Computed values

Task: estimate the DFT-PBEsol result for hexagonal Al<sub>6</sub>Zn<sub>2</sub>Rh(10-10) surface [P-62m, no. 189] (18.4 Å film).
Answer: work function 4.54 eV

Task: estimate the DFT-PBEsol result for trigonal MnCr<sub>2</sub>(10-11) surface [P-3m1, no. 164] (9.9 Å film).
Answer: work function 4.07 eV

Task: estimate the DFT-r2SCAN result for L12 Ni<sub>3</sub>Ge(111) surface (8.1 Å film).
Answer: work function 4.91 eV

Q: What does DFT-r2SCAN give for the (010) surface of NbCo [Pnma] (7.9 Å film)?
A: The work function is 4.53 eV.